Compound  Symmetry  Case  Functional  Remark  Result  experiment
CaO2  C2/c  +2% uniaxial strain along [010]  DFT-r2SCAN  -  maximum first-shell bond length around oxygen 1.490 Å; mean strain normal to the load axis -0.556 %  -
RuNiSi2  P4mm  -  HSEsol  -  calculated E_gap 0.00 eV  -
orthorhombic GaAl2B2N5  Imm2  -  PET-OMat-S (machine-learned potential)  -  θ_D^el 975.7 K  -
rhombohedral Ca2AsPS6  R3  +1% biaxial strain parallel to (0001), zero out-of-plane strain  MACE-MPA-0+D3(BJ) (machine-learned potential)  without LO-TO splitting  ω_max(Γ) 512 1/cm  -
monoclinic Ge7Si  Cm  strained +4.5% in shear between [100] and [010]  GFN1-xTB (tight binding)  without LO-TO splitting  ω_max(Γ) 313 1/cm  -
VW2  I4/mmm  +3% shear strain between [001] and [110]  MACE-MPA-0 (machine-learned potential)  -  strain energy per atom 3.623 meV per atom; shearing stress 2.562 GPa  -
orthorhombic LiAgTe  Cmme  -  MGGAC  -  electron effective mass 0.63 m₀  -
Y2AgGe  Amm2  -  DFT-HSE06  -  bulk modulus B_0 74 GPa  -
Hf4N4At3Br  Fmm2  -  HSE06+D3(BJ)  -  heat of formation -1.68 eV atom⁻¹  -
orthorhombic Na2Pd3  Immm  -  BEEF-vdW  -  density of states within about 0.2 eV of the Fermi energy 0.524 states/eV per atom  -
orthorhombic ScO2  Immm  -  SOGGA11-X  -  calculated E_gap 7.23 eV  -
tetragonal TiRh2Zn  P4/mmm  -  HSEsol  -  calculated E_gap 0.00 eV  -
tetragonal LaTa2Ru3  P4/mmm  -  DFT-r2SCAN  -  heat of formation -0.38 eV atom⁻¹  -
wurtzite GaN  P63mc  strained +4.5% in shear between [0001] and [1-100]  DFT-r2SCAN  -  strain energy per atom 6.951 meV per atom; shearing stress 4.324 GPa  -
orthorhombic RbO  Immm  with the lattice vectors of CsO  BLYP  doubtful  m_h* (harmonic average over directions) 5.896 m₀  -
orthorhombic PNO2F6  Cmmm  P = 1.5 GPa  PBEsol+D3  doubtful: it relaxed to a cell whose proportions differ from the given one's by over 8%  calculated minimum direct band gap 2.778 eV  -
K2AuCuTe2  C2/m  -  DFT-PBEsol  -  lowest optical phonon frequency at Γ (imaginary shown as negative) 12.76 1/cm; ⟨ε_∞⟩ 6.505; polarization-averaged long-wavelength refractive index 2.551  -
monoclinic N2S3O  Cc  -  rVV10  without LO-TO splitting  ω_max(Γ) 1020 1/cm  -
orthorhombic In4GaSb5  Imm2  -  DFT-PBEsol  -  θ_D^el 203.0 K  -
L12 Pt3In  -  +1.6% biaxial strain parallel to (111), zero out-of-plane strain  HISS  -  calculated E_gap 0.00 eV  unstrained Pt3In (Cu3Au type, Pm-3m): band gap 0 eV (a metal, no gap)
In5N3As2  R-3m  -  PET-OMat-S (machine-learned potential)  -  bulk modulus B_0 96 GPa  -
rhombohedral Sr3W2O9  R-3m  -  DFT (LDA)  -  electron effective mass 0.71 m₀  -
CaSnO3  R-3  -2% biaxial strain in the (0001) plane  PET-OMAD-S (machine-learned potential)  -  strain energy per atom 9.507 meV per atom; mean in-plane stress σ_∥ (positive = tensile) -5.806 GPa  -
ScAu3Al2  P4/mmm  -  OFR2  -  density of states within about 0.2 eV of the Fermi energy 0.366 states/eV per atom  -
orthorhombic RhGe2  Pnnm  -  DFT-PBEsol  -  longitudinal sound speed in the polycrystalline material 5.136 km s⁻¹; S-wave velocity of the polycrystalline material 2.681 km s⁻¹; θ_D^el 349.9 K  -
triclinic Pb2Hg4Se3S3  P1  (001) in-plane biaxial strain of +3%  DFT-PBEsol  without LO-TO splitting  ω_max(Γ) 266 1/cm  -
BaSrMg2Si2  P4mm  -  DFT-r2SCAN  -  average volume per atom 27.2 Å³/atom  -
monoclinic Li2PbGeS3Se  Cm  (010) in-plane biaxial strain of +2%  DFT (LDA)  -  calculated minimum direct band gap 1.996 eV  -
orthorhombic MoAg3  Pmmm  -  EAM (force field)  doubtful: it relaxed to a cell whose proportions differ from the given one's by over 8%  average volume per atom 17.3 Å³/atom  -
cubic Ba2RuZnO6  Fm-3m  +2% axial strain along [111] at fixed cross-section  PBEsol+DMFT  not the ground state  calculated E_gap 0.00 eV  -
cubic Li12SbAs3  Pm-3m  -  DFT (LDA)  -  electron effective mass 0.35 m₀  -
rhombohedral GeTe  -  +1% biaxial strain parallel to (0001), zero out-of-plane strain  mBEEF  -  strain energy per atom 2.800 meV per atom; mean in-plane stress σ_∥ (positive = tensile) 1.206 GPa  -